When a vacant Si site near the interface of SiO2 on 4H-SiC(1-100) (0.2 Å into the 4H-SiC from interface 2, at a site bonded to 3 C + 1 O) is calculated with TASK (remark: one site in one model; the defect moves or rebonds away from this site; a broken-symmetry spin state; the same calculation in HSE06 missed its lab check), the effective correlation energy U (charge 0) is -0.37 eV and the effective correlation energy U (charge -1) is 0.72 eV.